## Al2O3 (amorphous), reaction Al-O + H2O → Al-OH + H-O of one molecule with one Al-O bond, bond selected as typical, Al–O distance 1.78 Å, first shell of 5 O for the attacked Al and 3 Al for the leaving O, Al–O–Al angles involving the bond 129°, 136°
transition-state theory on r²SCAN+rVV10 results
remark: not checked against measurements; a learned potential made the glass; other bonds change too; the search is unsure in glasses with a metal; includes the molecule's move from another atom, where it may react more easily; rough, as the saddle's unstable mode wasn't resolved; the attacked bond doesn't fully break; a higher saddle may lie on the way; no tunnelling or back reaction
base-10 logarithm of the unimolecular rate constant in s⁻¹ for reaction of the pre-reactive complex at 400 °C: 1.8
base-10 logarithm of the unimolecular rate constant in s⁻¹ for reaction of the pre-reactive complex at 900 °C: 6.3

## TiO2 (amorphous), reaction Ti-O + H2O → Ti-OH + H-O of one molecule with one Ti-O bond, for one representative 1.77 Å Ti–O bond, attacked Ti coordinated by 6 O, leaving O by 2 Ti, Ti–O–Ti angle 155°
transition-state theory on r²SCAN+rVV10 results
remark: not checked against measurements; a learned potential made the glass; other bonds change too; may be several orders of magnitude too high; the search is unsure in glasses with a metal; includes the molecule's move from another atom, where it may react more easily; rough, as the saddle's unstable mode wasn't resolved; the attacked bond doesn't fully break; no tunnelling or back reaction
base-10 logarithm of the unimolecular rate constant in s⁻¹ for reaction of the pre-reactive complex at 25 °C: -0.6

## amorphous carbon-doped silicon oxide (SiCOH) with a methyl/Si molar ratio of two thirds (represented by Si27C18O45H54), reaction Si-CH3 + HF → Si-F + CH4 of one molecule with one Si-CH3 bond, one representative site, d(Si–C) = 1.83 Å, attacked Si bound to 3 O + 1 C, leaving C to 3 H + 1 Si, ∠Si–C–X = 110°, 110°, 113°
transition-state theory on r²SCAN+rVV10 results
remark: not checked against measurements; the glass is a bond-switching model; may be several orders of magnitude too high; no tunnelling or back reaction
base-10 logarithm of the unimolecular rate constant in s⁻¹ for reaction of the pre-reactive complex at 25 °C: -17.5
log10 of the rate in s⁻¹, normalized per bond, at the equilibrium gas loading for 1 bar and 25 °C: -17.6

## hydrogenated amorphous silicon carbonitride (a-SiCN:H, 21 at.% H, Si46N32C26H28 cell), reaction Si-H + NH3 → Si-NH2 + H2 of one molecule with one Si-H bond, for a single site chosen for its low-energy transition state, bond length 1.49 Å, the Si under attack bound to 1 H and 3 C and the departing H to 1 Si
transition-state theory on r²SCAN+rVV10 results
remark: not checked against measurements; the glass is a bond-switching model; other bonds change too; this glass's gap and easiest reactions may be those of defects; may be several orders of magnitude too high; the highest of 2 saddles; no tunnelling or back reaction
base-10 logarithm of the unimolecular rate constant in s⁻¹ for reaction of the pre-reactive complex at 25 °C: -10.6
log10 of the rate in s⁻¹, normalized per bond, at the equilibrium gas loading for 1 bar and 25 °C: -11.7

## gas-phase reaction Al(N(CH3)2)2(CH3O) → AlH(N(CH3)2)2 + HCHO
transition-state theory on ωB97M-V//PBE0-D3(BJ) with Lindemann falloff results
remark: this method missed its lab check on main-group rates; the saddle lies below the separated products
log10(k_uni/s⁻¹) at 300 °C, 100 Pa N2 buffer gas: -6.2

## InGaZnO4 (amorphous), reaction Ga-O + H2 → Ga-H + H-O of one molecule with one Ga-O bond, one 1.84 Å bond screened for low product energy, nearest neighbours 4 O for the attacked Ga and 2 Ga plus 1 Zn for the leaving O, whose remaining bonds lie 89° and 96° from this one
transition-state theory on r²SCAN+rVV10 results
remark: not checked against measurements; a learned potential made the glass; the search is unsure in glasses with a metal; reducing the cations instead may be far more favourable; leaves out any barrier to the bond's final parting; no tunnelling or back reaction
base-10 logarithm of the unimolecular rate constant in s⁻¹ for reaction of the pre-reactive complex at 400 °C: 8.8
log10 of the rate in s⁻¹, normalized per bond, at the equilibrium gas loading for 1 bar and 400 °C: -5.5
base-10 logarithm of the unimolecular rate constant in s⁻¹ for reaction of the pre-reactive complex at 900 °C: 10.6
log10 of the rate in s⁻¹, normalized per bond, at the equilibrium gas loading for 1 bar and 900 °C: -0.3

## hydrogenated amorphous silicon carbonitride (a-SiCN:H, 39 at.% H, Si36N22C28H54 cell), reaction Si-C + HCl → Si-Cl + H-C of one molecule with one Si-C bond, at one 1.89 Å bond picked for a low transition state and for a low product, with the attacked Si bonded to 1 H, 1 N and 2 C, and the leaving C to 1 H and 3 Si at angles of 90°, 110° and 146° to the bond
transition-state theory on r²SCAN+rVV10 results
remark: not checked against measurements; the glass is a bond-switching model; may be several orders of magnitude too high; the highest of 2 saddles; no tunnelling or back reaction
base-10 logarithm of the unimolecular rate constant in s⁻¹ for reaction of the pre-reactive complex at 25 °C: -2.8
log10 of the rate in s⁻¹, normalized per bond, at the equilibrium gas loading for 1 bar and 25 °C: -2.9

## HfSiO4 (amorphous), reaction Hf-O + H2 → Hf-H + H-O of one molecule with one Hf-O bond, bond selected as typical, Hf–O distance 2.06 Å, first shell of 6 O for the attacked Hf and 3 Hf for the leaving O, Hf–O–Hf angles involving the bond 111°, 115°
transition-state theory on r²SCAN+rVV10 results
remark: not checked against measurements; a learned potential made the glass; other bonds change too; the search is unsure in glasses with a metal; the attacked bond doesn't fully break; no tunnelling or back reaction
base-10 logarithm of the unimolecular rate constant in s⁻¹ for reaction of the pre-reactive complex at 400 °C: 0.0
log10 of the rate in s⁻¹, normalized per bond, at the equilibrium gas loading for 1 bar and 400 °C: -6.2
base-10 logarithm of the unimolecular rate constant in s⁻¹ for reaction of the pre-reactive complex at 900 °C: 5.1
log10 of the rate in s⁻¹, normalized per bond, at the equilibrium gas loading for 1 bar and 900 °C: -0.7